Calculated properties

Crystal, Symmetry, Method, Remark, Formation energy per atom [eV per atom]
orthorhombic W2Ru2CN, Imm2, r2SCAN+SOC, doubtful: it includes the strain energy of another functional's geometry, 0.2